{"formula": "adsorbate-free m-HfO2(001)", "case": "etch step HF(g) → F (on 2 Hf) + H (on 1 O) (HF splitting its H-F bond, starting over Hf and O), A = 1.06 nm² per surface cell", "xc": "r2SCAN+rVV10", "remark": "not checked against measurements; other bonds change too; the surface is metastable, as it has a lower form", "overall reaction energy of the same dissociative step from non-interacting reactants to the most stable final state found (which may not be bonded as written) [eV]": -3.18}
{"formula": "wurtzite GaN", "case": "Gd incorporated on the Ga sublattice, neutral defect, directionally averaged", "xc": "PBEsol (partly with r2SCAN force constants) + T-matrix and Boltzmann transport", "remark": "the same calculation in r2SCAN missed its lab check; from a small supercell, whose images affect the defect strongly", "threshold defect concentration (10% decrease in lattice thermal conductivity κ_lat, 300 K) [cm^-3]": 3e+18, "threshold defect concentration (50% decrease in lattice thermal conductivity κ_lat, 300 K) [cm^-3]": 6.1e+19}
{"formula": "amorphous Al2O3 with 7.2 OH per nm²", "case": "bis(ethylcyclopentadienyl)ruthenium adsorbed on a full inhibitor layer of ethanol (bound by EtOH + OH* → C2H5O* + H2O; 5.4 per nm²), 1.11 nm² cell, gas at 10 Pa", "xc": "transition-state theory on HSE06-D3(BJ)//r2SCAN+rVV10", "remark": "not checked against measurements; one patch of a glass that a learned potential made; the slab has a lower form; with estimated vibrations", "log10 of the fractional coverage of physisorbed or chemisorbed intact molecules in equilibrium with the gas at 250 °C, not counting reactions": -8.0}
{"formula": "amorphous In-Ga-Zn-O (In:Ga:Zn = 2:1:1)", "case": "O atom (bonded to 2 In, 1 Ga and 1 Zn at 1.93 to 2.16 Å) (the higher in coupling of 2 such), defect-free, melt-quenched sample 2", "xc": "r2SCAN with semicore states", "remark": "such values missed their lab check; a learned potential made the glass; the sign means little, as η is near 1", "¹⁷O quadrupolar coupling constant C_Q [MHz]": -0.91}
{"formula": "amorphous In-Ga-Zn-O (In:Ga:Zn = 4:2:3)", "case": "O atom (bonded to 1 In and 2 Ga; 2.89 Å from the defect) at an O vacancy holding one H (charge +1; as H on metal; the missing O was bonded to 2 In and 2 Ga; nearest metals Ga at 1.8 Å, Ga at 2.1 Å, In at 2.5 Å, In at 2.5 Å and Zn at 3.2 Å)", "xc": "r2SCAN meta-GGA", "remark": "not checked against measurements; a learned potential made the glass; without the cell's charged background, about 0.2 eV higher per unit of positive charge; with the core hole its sign may differ", "O 1s binding energy shift in the initial-state approximation, relative to the O mean in the pristine film [eV]": 0.23, "initial-state O 1s core-level binding energy shift relative to the same atom in the defect-free structure [eV]": 0.13}
{"formula": "amorphous InGaZnO4 (cooled at 270 K/ps)", "case": "O atom (of a hydroxyl; neighbours Zn at 2.00 Å (which has 4 O), In at 2.16 Å (5 O), In at 2.60 Å (6 O); H at 0.977 Å; 0.98 Å from the defect) at interstitial H (charge +1; as a hydroxyl; nearest metals Zn at 2.3 Å, In at 2.5 Å, Zn at 2.8 Å, In at 2.9 Å and Zn at 3.1 Å)", "xc": "HSE06 ΔSCF on r2SCAN geometries", "remark": "a learned potential made the glass; without the cell's charged background, about 0.2 eV higher per unit of positive charge", "ΔBE(O 1s) relative to the O mean in the defect-free film [eV]": 1.58}
{"formula": "MgO", "sg": "Fm-3m", "case": "interstitial O, charge -1, spin 1/2, about D3d symmetry", "xc": "PBEsol on HSE06 geometries", "remark": "this charge is never the stable one", "total spin-up minus spin-down population of the Mg atoms [electrons]": 0.01, "total spin-up minus spin-down population of the O atoms [electrons]": 0.99}
{"formula": "Ir", "sg": "Fm-3m, No. 225", "case": "interstitial F, lowest-energy site, F coordinated by 4 Ir, relative to gas-phase F2", "xc": "RPBE on rescaled r2SCAN geometries", "remark": "not checked against measurements", "solution energy without ZPE correction [eV]": 4.50, "ΔE_sol (with r2SCAN ZPE correction) [eV]": 4.56}
{"formula": "gas-phase ligand exchange between ScBr3 and AlH(CH3)2 to form ScHBr2 and Al(CH3)2Br", "xc": "PW6B95-D3(BJ)//ωB97X-D3(BJ)", "remark": "not checked against measurements", "Δ_rH(298 K) [kJ/mol]": 52.5}
{"formula": "the gas-phase dissociative ionization e⁻ + SiH2(OH2) → SiH(OH2)⁺ + H + 2 e⁻", "xc": "r2SCAN-D4//ωB97X-D3(BJ)", "remark": "not checked against measurements", "0 K thermochemical threshold energy [eV]": 9.76}
{"formula": "3C-SiC", "sg": "F-43m", "case": "Pb on C's site, in the growth that favours it most, with chemical potentials relative to the elements of 0 eV for Pb and -0.59 eV for C", "xc": "r2SCAN with HSE06 band edges", "remark": "not converged with the cell's size; the defect may not keep this charge in a larger cell; not checked against measurements", "formation energy (charge -1, Fermi level at VBM) [eV]": 12.08}
{"formula": "IrAl", "sg": "Pm-3m", "case": "free-standing 0.64 nm thick (110) film, 3 atomic layers, with 7.9 O atoms/nm² adsorbed in an ordered layer on the top face, 300 K, current along [001]", "xc": "r2SCAN meta-GGA", "remark": "not checked against measurements", "Sharvin conductance per unit width with E_F shifted by -0.2 eV [G₀/nm]": 6.62, "Sharvin conductance per unit width with E_F shifted by -0.1 eV [G₀/nm]": 7.17, "Sharvin conductance per unit width with E_F shifted by +0.1 eV [G₀/nm]": 7.30, "Sharvin conductance per unit width with E_F shifted by +0.2 eV [G₀/nm]": 7.28}
{"formula": "gaseous LaCl2(NMe2)⁺", "case": "doublet, cation of: dichloro(dimethylamido)lanthanum", "xc": "ωB97X-D3(BJ)", "zero-point vibrational energy (ZPVE) [eV]": 2.231}
{"formula": "dissociation of adsorbed CH2NC into adsorbed CHNC and H on the Co/Si-terminated CoSi(100) surface", "xc": "RPBE//rev-vdW-DF2", "remark": "not checked against measurements", "reaction energy E_rxn, non-interacting separate adsorbates [eV]": 0.42}
{"formula": "clean (0001) surface of ruthenium", "case": "reaction Hf(NMe2)4 → C8H23HfN4* + H* (by C-H scission; Hf(NMe2)4 = tetrakis(dimethylamido)hafnium) at a full inhibitor layer of N,N-dimethylaniline (bound by PhNMe2 → C8H10N* + ½ H2; 1.9 per nm²), in-plane cell area 1.57 nm², pressure of the gas 10 Pa", "xc": "transition-state theory on r2SCAN+rVV10", "remark": "not checked against measurements; assumes that the H is carried off; the inhibitors move aside, over an unknown barrier; with estimated vibrations", "log10 of the site-normalized net reaction rate in s⁻¹ at 150 °C, with competing channels neglected": -11.4, "log10 of the site-normalized net reaction rate in s⁻¹ at 250 °C, with competing channels neglected": -10.5, "log10 of the site-normalized net reaction rate in s⁻¹ at 350 °C, with competing channels neglected": -9.9}
{"formula": "the gas-phase dissociation MoOCl(NMe2)⁺ → MoO(NMe2)⁺ + Cl", "xc": "ωB97M-V//ωB97X-D3(BJ)", "remark": "not checked against measurements", "dissociation energy at 0 K [eV]": 4.10}